According to r2SCAN+rVV10, TlLaSe2 (Fd-3m, #227) has a magnetic moment of 0.00 μB per atom. At the r2SCAN level, Au3InO6 (R-3, #148) shows a magnetic moment of 0.00 μB per atom. According to r2SCAN, sodium disilicate (P21, #4) has a magnetic moment of 0.00 μB per atom. According to r2SCAN+rVV10, KBOF3 (P-1, #2) has a magnetic moment of 0.00 μB per atom. At the r2SCAN+rVV10 level, NaBaTiTaO6 (R3m, #160) shows a magnetic moment of 0.00 μB per atom. According to r2SCAN, AcNb2O6 (P4/mmm, #123) (remark: the magnetic order is undecided) has a magnetic moment of 0.05 μB per atom. At the r2SCAN+rVV10 level, Pb3Hf2S7 (Cmc21) shows a magnetic moment of 0.00 μB per atom. At the r2SCAN+U+rVV10 level, MnV5Cl12 (P-3m1) shows a magnetic moment of 0.00 μB per atom. At the r2SCAN+rVV10 level, HfRu2Ir2Ga3 (P-4m2, #115) shows a magnetic moment of 0.00 μB per atom. At the r2SCAN level, Mn5Co6Ge (Immm, #71) shows a magnetic moment of 1.75 μB per atom. According to r2SCAN, CaY4ReIr2AlH24 (P3m1, #156) has a magnetic moment of 0.00 μB per atom. At the r2SCAN level, silver bismuth sulfide (Pnma, #62) shows a magnetic moment of 0.00 μB per atom. At the r2SCAN+rVV10 level, RuSi2Se2 (P21/c, #14) shows a magnetic moment of 0.00 μB per atom. At the r2SCAN level, scandium vanadate (P2/c, #13) shows a magnetic moment of 0.00 μB per atom. According to r2SCAN, LiIn2Pb (P4/mmm) has a magnetic moment of 0.00 μB per atom. At the r2SCAN+rVV10 level, Sr5AuBi3 (P63/mcm, #193) shows a magnetic moment of 0.00 μB per atom. At the r2SCAN level, ScIr2O6 (P-31m) shows a magnetic moment of 0.00 μB per atom. According to r2SCAN+rVV10, 2H-molybdenum ditelluride has a magnetic moment of 0.00 μB per atom. At the r2SCAN level, ReRuOs (Cmcm) shows a magnetic moment of 0.00 μB per atom. According to r2SCAN, TlBiHf2(BO3)4 (P-1, #2) has a magnetic moment of 0.00 μB per atom. According to HSE06+D3, K2ZrO3 (Cmc21) has a magnetic moment of 0.00 μB per atom. According to optB86b-vdW, Ti3Nb3W2O16 (P-1) has a magnetic moment of 0.00 μB per atom. At the PBEsol level, Ir2HfGa (I4/mmm, #139) shows a magnetic moment of 0.00 μB per atom. At the PBEsol level, Rh2Te (Fm-3m, #225) shows a magnetic moment of 0.00 μB per atom. According to HSE06+D3, Na2SO3 (P-3) has a magnetic moment of 0.00 μB per atom. According to r2SCAN, Sc2Au5Al (P4/mmm, #123) has a magnetic moment of 0.00 μB per atom. At the r2SCAN level, YMg5Pd (Cmcm, #63) shows a magnetic moment of 0.00 μB per atom. According to r2SCAN+U, Cu3Pt2O5 (P42/m, #84) has a magnetic moment of 0.00 μB per atom. At the r2SCAN level, MnPd3 (P63/mmc, #194) shows a magnetic moment of 1.26 μB per atom. According to r2SCAN, RbSiAsTe (P63mc, #186) has a magnetic moment of 0.00 μB per atom. At the r2SCAN level, Na2Cu4TiWTe8 (I-4m2, #119) shows a magnetic moment of 0.00 μB per atom. At the r2SCAN+rVV10 level, rhombohedral neodymium oxyfluoride (remark: 4f moments left out) shows a magnetic moment of 0.00 μB per atom.